Simulation summary

1. Ga2S2Te in I41md, Mn substituting for Ga, 1 in 12: HSE06 hybrid DFT calculated maximum gap around the Fermi energy 2.182 eV, calculated ε(lowest unoccupied) − ε(highest occupied) 0.457 eV, net spin magnetization integrated over the cell 4 μ_B, largest local magnetic moment (spin contribution) 4.339 μ_B
2. (110)-oriented LiTaRuSi surface in F-43m, 14.8 Å film: r2SCAN+SOC electron work function 3.60 eV
3. Mo3SnS6Se2 in P3m1, Ge substituting for Sn, 1 in 4: r2SCAN+rVV10 (remark: doubtful: the average over energy may be far from the value at the Fermi level itself, and can even change the other way) DOS within ~0.4 eV of E<sub>F</sub> 0.074 states/eV per atom
4. (11-20)-oriented Nb<sub>4</sub>W<sub>2</sub>Mo<sub>3</sub> surface in P-3m1, 6.8 Å film: r2SCAN meta-GGA DOS within ~0.2 eV of E<sub>F</sub> 1.002 states/eV per atom
5. TaO in Pm-3m, (110) surface, 15.8 Å film: HSE06 hybrid DFT electron work function 3.18 eV
6. Ir<sub>3</sub>WO<sub>8</sub> in Immm: SCAN (remark: doubtful: it includes the strain energy of another functional's geometry) heat of formation -1.22 eV per atom
7. In<sub>5</sub>Al<sub>3</sub>Sb<sub>8</sub> in Cm, neutral In-site vacancy (V<sub>In</sub>) (site 4 of 5), 48-atom cell, from the pure elements: DFT-LDA (remark: doubtful: it includes the strain energy of another functional's geometry) defect formation energy 2.45 eV
8. ScZrTe in P4/nmm, W on the Sc site (W<sub>Sc</sub>), 1 in 8: GGA-PBEsol energy of substitution 3.76 eV
9. NaLiTe in Pnma: DFT-LDA heat of formation -1.02 eV per atom
10. LaNi<sub>2</sub>BiSb in P4/nmm: GGA-PBEsol calculated E<sub>gap</sub> 0.00 eV
11. (101)-oriented MgGa<sub>2</sub>Te<sub>4</sub> surface in I-42m, 10.7 Å film: r2SCAN meta-GGA CBM depth below vacuum 4.11 eV
12. FeB in Cmcm, Co on the Fe site (Co<sub>Fe</sub>), 1 in 12: r2SCAN meta-GGA unit-cell parameter a 2.903 Å, cell parameter along the b axis 7.575 Å, c-axis length 2.925 Å, ⟨d<sub>NN</sub>⟩ (dopant site, 7-fold coordination) 2.133 Å, relative variation of the volume per atom -0.224 %